Simulation summary

1. titanium nitride (Ti4N5) in I4/m, no. 87: r2SCAN (remark: without LO-TO splitting) top zone-centre optical mode 639 cm^-1